Calculated properties

Within r²SCAN+rVV10, rhombohedral LiDyS2 (R-3m) is found to have a heat of formation of -2.15 eV per atom.